Computed values

the aqueous cleavage of the Si-O bond of Si(OH)F2-OSiH3 (a cluster model of SiO2) by HF, 1 further explicit water, etchant at 1 mol/L, associative path by ωB97M-V/SMD//B3LYP-D4 (remark: this method missed its lab check; the change with temperature is unreliable) => Δ‡G at 80 °C (greatest increase from the reactants or any preceding local minimum) 59.7 kJ/mol, log10 of the Eyring rate constant per bond (s⁻¹) at 80 °C and 1 M etchant 4.0
hydrolytic Ge–O scission in aqueous acid (H3O⁺) of the Ge(OH)3-OSiH3 cluster representing the oxide of SiGe, A-type (associative) path, +1 explicit H2O, 1 M etchant by ωB97M-V/SMD//B3LYP-D4 (remark: this method missed its lab check; the change with temperature is unreliable; with so few waters the barrier may be far off) => Δ‡G at 80 °C (greatest increase from the reactants or any preceding local minimum) 67.5 kJ/mol, log10 of the Eyring rate constant per bond (s⁻¹) at 80 °C and 1 M etchant 2.9, Δ‡G at 160 °C (greatest increase from the reactants or any preceding local minimum) 81.5 kJ/mol, log10 of the Eyring rate constant per bond (s⁻¹) at 160 °C and 1 M etchant 3.1
F⁻-induced Sn–O bond scission in the SnO2 model cluster Sn(OH)F2-OSn(OH)3 in water, microsolvated by 3 extra waters, 1 mol/L etchant, metal binds the entering ligand first by ωB97M-V/SMD//B3LYP-D4 (remark: this method missed its lab check; the change with temperature is unreliable; the metal has fewer neighbors than in many solids, so may react far more easily than its film; the metal may hold too few waters; ωB97M-V's barriers on metals are below measured ones; forms with a further bridge, which can be much lower, were left out) => Δ‡G at 80 °C (greatest increase from the reactants or any preceding local minimum) 68.9 kJ/mol, log10 of the Eyring rate constant per bond (s⁻¹) at 80 °C and 1 M etchant 2.7
breaking of the Si-O bond of Si(OH)3-OH by acid hydrolysis with H3O⁺ as the aqueous etchant, A-type (associative) path, +1 explicit H2O, 1 M etchant by ωB97M-V/SMD//B3LYP-D4 (remark: this method missed its lab check; the change with temperature is unreliable; with so few waters the barrier may be far off) => Δ‡G at 80 °C (greatest increase from the reactants or any preceding local minimum) 64.1 kJ/mol, log10 of the Eyring rate constant per bond (s⁻¹) at 80 °C and 1 M etchant 3.4, Δ‡G at 160 °C (greatest increase from the reactants or any preceding local minimum) 76.1 kJ/mol, log10 of the Eyring rate constant per bond (s⁻¹) at 160 °C and 1 M etchant 3.8
cleavage of the Al-O bond in Al(OH)2(H2O)-OSi(OH)3 (a model cluster for Al silicate) by aqueous HCl, with 3 extra waters treated explicitly, 1 mol L⁻¹ preassembled etchant, metal first coordinates the incoming group by ωB97M-V/SMD//B3LYP-D4 (remark: this method missed its lab check; the change with temperature is unreliable; the metal has fewer neighbors than in many solids, so may react far more easily than its film; the metal may hold too few waters; ωB97M-V's barriers on metals are below measured ones; forms with a further bridge, which can be much lower, were left out) => Δ‡G at 80 °C (greatest increase from the reactants or any preceding local minimum) 61.9 kJ/mol, base-10 logarithm of the per-bond Eyring rate in s⁻¹ at 80 °C and a pre-associated etchant concentration of 1 mol L⁻¹ 3.7
aqueous cleavage of the Si-O bond of Si(SiH3)3-OH (a cluster model of silicon) by OH⁻, explicit solvation by 3 further H2O, 1 mol dm⁻³ etchant, by an associative mechanism by ωB97M-V/SMD//B3LYP-D4 (remark: this method missed its lab check; the change with temperature is unreliable) => Δ‡G at 80 °C (greatest increase from the reactants or any preceding local minimum) 54.8 kJ/mol, log10 of the Eyring rate constant per bond (s⁻¹) at 80 °C and 1 M etchant 4.8
H3PO4-assisted hydrolysis of the Si–N bond of SiF2-NH in the SiF2NH(SiH2NH)2 ring (a silicon nitride cluster model) in aqueous solution, explicit solvation by 3 further H2O, 1 mol dm⁻³ etchant, by an associative mechanism by ωB97M-V/SMD//B3LYP-D4 (remark: this method missed its lab check; the change with temperature is unreliable; ωB97M-V's Si-N barriers are far below those from measured etch rates) => Δ‡G at 80 °C (greatest increase from the reactants or any preceding local minimum) 77.1 kJ/mol, log10 of the Eyring rate constant per bond (s⁻¹) at 80 °C and 1 M etchant 1.5, Δ‡G at 160 °C (greatest increase from the reactants or any preceding local minimum) 78.3 kJ/mol, log10 of the Eyring rate constant per bond (s⁻¹) at 160 °C and 1 M etchant 3.5
aqueous-phase HO2⁻ oxidation of the Si-H bond, with SiH(NH2)2-H as a cluster model of hydrogen-rich nitride or polysilazane, microsolvated by 3 additional H2O, c(etchant) = 1 mol/L, oxidation in multiple steps by ωB97M-V/SMD//B3LYP-D4 (remark: this method missed its lab check; the change with temperature is unreliable; probably overstates the barrier, as another protonated group would leave first; probably too high, as this functional overestimates saddles with a long O-O bond) => Δ‡G at 80 °C (greatest increase from the reactants or any preceding local minimum) 73.3 kJ/mol, log10 of the Eyring rate constant per bond (s⁻¹) at 80 °C and 1 M etchant 2.0
the aqueous cleavage of the Si-Si bond of Si(OH)3-SiH2BH3⁻ (a cluster model of boron-doped silicon) by HF2⁻, 3 further explicit waters, etchant at 1 mol/L, associative path by ωB97M-V/SMD//B3LYP-D4 (remark: this method missed its lab check; the change with temperature is unreliable; continuum solvation is poor at so high a charge) => Δ‡G at 80 °C (greatest increase from the reactants or any preceding local minimum) 136.6 kJ/mol, log10 of the Eyring rate constant per bond (s⁻¹) at 80 °C and 1 M etchant -7.3
the aqueous cleavage of the Si-O bond of Si(OH)3-OAl(OH)2(H2O) (a cluster model of a silicate of Al) by HF, 3 further explicit waters, etchant at 1 mol/L, associative path by ωB97M-V/SMD//B3LYP-D4 (remark: this method missed its lab check; the change with temperature is unreliable; the metal has fewer neighbors than in many solids, so may react far more easily than its film; the metal may hold too few waters; forms with a further bridge, which can be much lower, were left out) => Δ‡G at 80 °C (greatest increase from the reactants or any preceding local minimum) 46.7 kJ/mol, log10 of the Eyring rate constant per bond (s⁻¹) at 80 °C and 1 M etchant 6.0
the aqueous cleavage of the Si-Ge bond of SiH(OH)2-GeH3 (a cluster model of SiGe) by acid hydrolysis with H3O⁺, 3 further explicit waters, etchant at 1 mol/L, direct path with no adduct by ωB97M-V/SMD//B3LYP-D4 (remark: this method missed its lab check; the change with temperature is unreliable; probably too high, as the hydronium must stay beside the bond; ωB97M-V's barriers for Ge and SiGe are far above those from measured etch rates) => Δ‡G at 80 °C (greatest increase from the reactants or any preceding local minimum) 132.6 kJ/mol, log10 of the Eyring rate constant per bond (s⁻¹) at 80 °C and 1 M etchant -6.8, Δ‡G at 160 °C (greatest increase from the reactants or any preceding local minimum) 149.0 kJ/mol, log10 of the Eyring rate constant per bond (s⁻¹) at 160 °C and 1 M etchant -5.0
HF2⁻-induced splitting of GeH2(SiH3)-SiH3 (SiGe model cluster) at its Ge–Si bond under aqueous conditions, no additional explicit H2O molecules, 1 mol/L etchant, direct route without an adduct by ωB97M-V/SMD//B3LYP-D4 (remark: this method missed its lab check; the change with temperature is unreliable; with so few waters the barrier may be far off; ωB97M-V's barriers for Ge and SiGe are far above those from measured etch rates) => Δ‡G at 80 °C (greatest increase from the reactants or any preceding local minimum) 144.9 kJ/mol, log10 of the Eyring rate constant per bond (s⁻¹) at 80 °C and 1 M etchant -8.6